First-principles data

aqueous cleavage of the Si-Si bond of SiH3-SiH3 (a cluster model of silicon) by water, 4 further explicit waters, in pure water, an alternative to the lowest path found, direct path with no adduct by LC-ωPBE-D3(BJ)/SMD//B3LYP-D4 (remark: this method missed its lab check) => overall free-energy barrier ΔG‡ (25 °C, largest climb from the reactants or any earlier minimum) 143.7 kJ/mol
reaction Co(CH3N(CH3)CH2CHN(CH3)CH3)Cl* → CoCl* + CH3N(CH3)CH2CHN(CH3)CH3* on Co(0001) by harmonic transition-state theory on r2SCAN+rVV10//rev-vdW-DF2 (remark: the same calculation in rev-vdW-DF2 missed its lab check on barriers; an earlier saddle may be higher) => log10 k_f(200 °C) in s⁻¹ 2.9, log10 k_f(300 °C) in s⁻¹ 4.7, log10 k_f(400 °C) in s⁻¹ 6.0
m-hafnium dioxide, complex of an Y atom occupying a Hf lattice site and an interstitial Cu atom, charge +1, spin 1/2, about C1 symmetry, nucleus: O with 1 Cu at 1.91 Å, 2 Hf at 2.10 to 2.18 Å and 1 Y at 2.26 Å, 1.91 Å from the atom with the most spin by DD-PBE0 on HSE06 geometries => ¹⁷O isotropic hyperfine coupling constant -38.7 MHz, anisotropic part b of the ¹⁷O hyperfine interaction (A∥ = a_iso + 2b) -16.7 MHz, nuclear quadrupole coupling constant of ¹⁷O -3.92 MHz, local spin population from Voronoi analysis 0.093 electrons
Ga–O bond cleavage in GaCl2(H2O)-OGa(OH)2(H2O) (a cluster model of Ga2O3) by HF2⁻ in aqueous solution, 3 further explicit waters, etchant at 1 mol/L, an alternative to the lowest path found, a path on which the metal first binds the new group by ωB97M-V/SMD//B3LYP-D4 (remark: this method missed its lab check; the metal has fewer neighbors than in many solids, so may react far more easily than its film; the metal may hold too few waters; ωB97M-V's barriers on metals are below measured ones; forms with a further bridge, which can be much lower, were left out) => overall free-energy barrier ΔG‡ (25 °C, largest climb from the reactants or any earlier minimum) 39.6 kJ/mol
surface-hydroxylated bixbyite-structured In2O3(111) bearing 3.4 bridge-bonded OH per nm², surface In atom (bonded to 5 O, and to N of the adsorbate; 1.1 Å below the adsorbate-free surface's top heavy atom; one of 2 alike) beside the adsorbed product of the step O-H* + Sn(NMe2)4 → O-Sn(NMe2)3* + HNMe2, coverage 0.56 per nm² by r2SCAN on r2SCAN+rVV10 geometries (remark: the product may have lower forms) => ground-state QTAIM charge of In 1.90 e, Q_Bader of In (final state, incl. core-hole charge) 2.31 e, range of initial-state In 3d5/2 core-level shifts among like atoms (max − min) 0.13 eV
the aqueous cleavage of the Si-O bond of SiF3-OAl(OH)3⁻ (a cluster model of a silicate of Al) by F⁻, 3 further explicit waters, etchant at 1 mol/L, associative path by LC-ωPBE-D3(BJ)/SMD//B3LYP-D4 (remark: this method missed its lab check; the change with temperature is unreliable; continuum solvation is poor at so high a charge; the metal has fewer neighbors than in many solids, so may react far more easily than its film; the metal may hold too few waters; forms with a further bridge, which can be much lower, were left out) => log10 of the Eyring rate constant per bond (s⁻¹) at 80 °C and 1 M etchant 3.4
Ga-Zn-O in the amorphous phase (Ga:Zn at. ratio 2:1), Ga atom (bonded to 4 O; 3.87 Å from the defect) at an O vacancy (charge 0; the missing O was bonded to 3 Ga; nearest metals Ga at 1.4 Å, Ga at 1.6 Å, Ga at 2.0 Å, Zn at 3.4 Å and Ga at 3.5 Å) by r²SCAN (remark: such values missed their lab check; a learned potential made the glass) => C_Q (e²qQ/h) of ⁷¹Ga 19.7 MHz, η (EFG) 0.36
single antimony atom on the clean, distorted (100) face of cubic TaN by transition-state theory on r2SCAN+rVV10 with rev-vdW-DF2's prefactor (remark: this method missed its lab check on barriers; the slab's magnetism may be an artefact; a soft, vacancy-free slab, unlike the real crystal) => hopping rate per path in the easiest direction at 25 °C 2.3e+06 s⁻¹, hopping rate per path in the easiest direction at 100 °C 3.3e+07 s⁻¹, hopping rate per path in the easiest direction at 250 °C 6.8e+08 s⁻¹, hopping rate per path in the easiest direction at 400 °C 3.7e+09 s⁻¹